Computed values

formula; case; functional; remark; deformation energy of the surface [eV]; deformation energy of the adsorbate [eV]; interaction energy of the deformed adsorbate and surface [eV]; nonlocal dispersion term of the adsorption energy [eV]
trimethyl(pyrrolidino)silane adsorbed on hydroxylated α-Al2O3(0001), with 15.3 bridging OH per nm²; coverage 0.73 per nm², intact; r2SCAN+rVV10; -; 0.03; 0.06; -0.98; -0.53
HfCp2Me2 adsorbed on bare Ru(0001); coverage 0.99 per nm², intact; r2SCAN+rVV10; at best metastable, as a reacted form is lower in r2SCAN+rVV10; 0.21; 1.05; -3.20; -0.94